Calculated properties

Formula	Symmetry	Case	Theory	Remark	E_f [eV]
tetragonal Nb₅Ru	P4/mmm	neutral Nb vacancy (V_Nb) (site 1 of 3), 24-atom cell, Nb-rich	r²SCAN	-	3.27
Ag15InSn4	P4/mmm	neutral In interstitial, 40-atom cell, from the pure elements	r²SCAN	doubtful: the cell, or its vacuum, may be too small for this result	2.15
orthorhombic Ta₇Mo	Pmmm	neutral Mo on the Ta site (Mo_Ta) (site 4 of 5), 32-atom cell, Mo-rich	mBEEF	doubtful: it includes the strain energy of another functional's geometry	-0.12
monoclinic MgAgF₄	P2₁/c	neutral Ag vacancy (V_Ag), 24-atom cell, from the pure elements	r2SCAN-L	doubtful: it includes the strain energy of another functional's geometry	3.24
trigonal Hf₂SnS₄Se₂	P3m1	neutral Sn on the Hf site (Sn_Hf) (next to 3 S and 3 Se), 36-atom cell, from the pure elements	rVV10	-	3.70
cubic NbVW₂	F4̄3m	neutral Nb on the W site (Nb_W) (next to 4 V and 4 W), 32-atom cell, from the pure elements	GGA-PBEsol	-	0.30
trigonal Mn₂ZnO₆	P3̄1m	neutral O vacancy (V_O), 27-atom cell, from the pure elements	GGA-PBEsol	-	0.88
tetragonal Pt₂Cu₃	P4₂/m	neutral Cu vacancy (V_Cu) (next to 6 Cu and 6 Pt), 40-atom cell, Cu-rich	r2SCAN+SOC	doubtful: it includes the strain energy of another functional's geometry	1.47
trigonal K₃TiTa₂O₉	P3̄m1	neutral O vacancy (V_O) (next to 2 Ta), 30-atom cell, from the pure elements	SOGGA11	doubtful: it includes the strain energy of another functional's geometry	-0.25
monoclinic Ga₆P₄AsSb	Pm	neutral Sb on the P site (Sb_P) (site 1 of 4), 24-atom cell, from the pure elements	GGA-PBEsol	-	0.93
triclinic CaSb₂S₄	P1	neutral S vacancy (V_S) (site 5 of 8), 28-atom cell, from the pure elements	DFT-LDA	doubtful: it includes the strain energy of another functional's geometry	1.36
tetragonal Pd₆InSb	P4/mmm	neutral Sb vacancy (V_Sb), 32-atom cell, from the pure elements	MACE-MPA-0 (machine-learned potential)	-	2.96